At the r²SCAN+U level, TaV3O4(PO4)4 in P4 shows a density of 4.07 g/cm³ and an energy above competing phases of 14 meV/atom.

At the DFT-r2SCAN level, ScAl20N19 (scandium aluminum nitride) in P3m1 shows a density of 3.22 g/cm³, an energy above competing phases of 57 meV/atom, a cohesive energy of 5.70 eV/atom and a states at Fermi level of 0.03 per eV per atom.

According to DFT-PBEsol, ScPt2Ge (scandium platinum germanide) in Cmcm has a density of 12.91 g/cm³ and a states at Fermi level of 0.30 per eV per atom.

According to DFT-r2SCAN, intermetallic Mg4RhPd in F-43m has a density of 4.77 g/cm³, an energy above competing phases of 9 meV/atom, a cohesive energy of 3.20 eV/atom and a states at Fermi level of 0.26 per eV per atom.

According to DFT-r2SCAN, Be3Si6H8F6 in C2 has a density of 1.45 g/cm³, an energy above competing phases of 67 meV/atom and a cohesive energy of 4.05 eV/atom.

At the vdW-DF-cx level, antimony monofluoride in R-3m shows a density of 6.10 g/cm³, an energy above competing phases of 237 meV/atom and a states at Fermi level of 0.04 per eV per atom.

At the r²SCAN+rVV10 level, SrSn2S3 (strontium tin sulfide) in Imm2 shows a density of 4.53 g/cm³, an energy above competing phases of 71 meV/atom and a cohesive energy of 4.13 eV/atom.

At the DFT-r2SCAN level, intermetallic Mn2Al in I4/mmm shows a density of 5.61 g/cm³, an energy above competing phases of 38 meV/atom, a cohesive energy of 3.54 eV/atom and a states at Fermi level of 0.77 per eV per atom.

At the DFT-r2SCAN level, La2SiP2O2 in Ibam shows a density of 4.88 g/cm³, an energy above competing phases of 96 meV/atom and a cohesive energy of 5.81 eV/atom.

At the DFT-r2SCAN level, Na3BeF5 (sodium beryllium fluoride) in I4/mcm shows a density of 2.91 g/cm³, an energy above competing phases of 26 meV/atom and a cohesive energy of 4.43 eV/atom.

At the r²SCAN+U level, Na6Cu3Ti2GeO12 in P-1 shows a density of 4.49 g/cm³ and an energy above competing phases of 41 meV/atom.

According to DFT-r2SCAN, intermetallic Hf3MoAl2 in P-3m1 has a density of 10.27 g/cm³, an energy above competing phases of 8 meV/atom, a cohesive energy of 5.69 eV/atom and a states at Fermi level of 0.22 per eV per atom.

At the DFT-r2SCAN level, PbBi4Ta2O11Te in Ima2 shows a density of 9.50 g/cm³, an energy above competing phases of 18 meV/atom and a cohesive energy of 5.14 eV/atom.

At the DFT-r2SCAN level, CsCdBr2Cl in P4/mmm shows a density of 4.52 g/cm³, an energy above competing phases of 20 meV/atom and a cohesive energy of 2.72 eV/atom.

At the DFT-r2SCAN level, rhodium orthovanadate in P4_3 shows a density of 5.85 g/cm³, an energy above competing phases of 16 meV/atom and a cohesive energy of 5.40 eV/atom.

According to r²SCAN+D4, Cu2Au2SiSe4 in I222 has a density of 7.21 g/cm³ and an energy above competing phases of 76 meV/atom.

At the r²SCAN+rVV10 level, rhombohedral GST-124 shows a density of 6.33 g/cm³, an energy above competing phases of 8 meV/atom and a cohesive energy of 2.91 eV/atom. As measured, it has a density of 6.467 g/cm³ (stable, layered, calculated from lattice parameters).

According to r²SCAN+rVV10, TlSbSeS in P-1 has a density of 6.43 g/cm³, an energy above competing phases of 15 meV/atom and a cohesive energy of 3.12 eV/atom.

According to DFT-r2SCAN, CsTi4Ge4Te4 in Cmmm has a density of 5.54 g/cm³, an energy above competing phases of 12 meV/atom, a cohesive energy of 4.12 eV/atom and a states at Fermi level of 0.37 per eV per atom.

At the DFT-r2SCAN level, GaGeSiP in R3m shows a density of 4.03 g/cm³ and a cohesive energy of 3.94 eV/atom.

At the DFT-r2SCAN level, BaC in C2/m shows a density of 3.57 g/cm³, an energy above competing phases of 31 meV/atom, a cohesive energy of 4.91 eV/atom and a states at Fermi level of 0.64 per eV per atom.

According to DFT-r2SCAN, HgGe5Si2SbAs in C2 has a density of 5.08 g/cm³, an energy above competing phases of 101 meV/atom and a cohesive energy of 3.39 eV/atom.

According to r²SCAN+rVV10, As2SeS2 in P2_1/c has a density of 4.00 g/cm³, an energy above competing phases of -8 meV/atom and a cohesive energy of 3.17 eV/atom.

According to DFT-r2SCAN, intermetallic Ca2Hg11Pb5 in P3m1 has a density of 11.50 g/cm³, an energy above competing phases of 23 meV/atom, a cohesive energy of 1.47 eV/atom and a states at Fermi level of 0.35 per eV per atom.